Computed values

| compound | system | theory | remark | Δγ_GB (specific resistance change from the clean GB) [fΩ m²] | areal resistance [fΩ m²] | average reflection probability R [%] | G/A (Landauer) [×10¹⁵ S/m²] |
|---|---|---|---|---|---|---|---|
| bcc Mo Σ13(431)[-111] symmetric tilt GB with Mn solute | substituted for Mo, areal solute concentration 3.95 atoms/nm² | r2SCAN + Landauer transport | this method missed its lab check on pure metals' clean boundaries; what a magnetic solute adds depends strongly on the functional; the functionals differ on the solute's moment; may not be converged | 0.096 | 0.907 | 51.8 | 0.5705 |
| W replacing Si at a (101) twin boundary in NiSi (MnP-type) | solute coverage of 1.98 nm⁻² | r2SCAN + Landauer transport | this method missed its lab check on pure metals' clean boundaries; a lower structure may exist; may not be converged | 0.81 | 2.49 | 60.8 | 0.2447 |